Simulation summary

According to PET-MAD-S 1.6 (machine-learned potential), Hf2Zr2CN3 (Pmmm) has an average volume per atom of 12.1 Å³ per atom. At the rSCAN level, orthorhombic ZrHfO4 (Cmmm) shows a calculated electronic band gap of 4.11 eV. According to rVV10, monoclinic AgCuN2C2O2 (C2/m) has a reciprocal of the direction-averaged inverse hole effective mass of 0.997 m₀, a shear modulus (VRH average) of 8.25 GPa, a VRH Young's modulus of 22.23 GPa, a highest zone-center phonon frequency of the computed cell of 2101 1/cm and a Poisson's ratio (Voigt–Reuss–Hill average) of 0.347. At the r2SCAN level, trigonal SnBa2Te3 (P-3m1) shows a ρ of 5.340 g/cm3, an average nearest-neighbor distance ⟨d_NN⟩ of 3.395 angstrom, a lattice parameter a of 4.843 angstrom, a c-axis lattice parameter of 11.88 angstrom and an average distance from the Ba site to its 6 nearest neighbors of 3.496 angstrom. According to LDA, cubic VLi3Te4 (P-43m) (remark: without LO-TO splitting) has an ω_max(Γ) of 416 1/cm. According to PBEsol, monoclinic SnAg2BaS2Se2 (C2) (+2% (001) biaxial strain) has an average volume per atom of 26.3 Å³ per atom. At the r2SCAN level, MoPtGe (P21/m) shows a lowest optical phonon frequency at Γ (imaginary shown as negative) of 59.76 1/cm. According to HSE06, Pb2Sn2Se2STe (Cm) has a lattice parameter a of 14.43 angstrom, a unit-cell parameter b of 4.324 angstrom, a c-axis lattice parameter of 7.613 angstrom, a ρ of 6.898 g/cm3, an average nearest-neighbor distance ⟨d_NN⟩ of 2.901 angstrom and a β angle of the conventional unit cell of 100.7 degrees.